* AgCuSrSiSSe3 in P1, #1, constrained to the SrCuAgGeSSe3 lattice: r2SCAN+D3(BJ) calculated E_gap 1.06 eV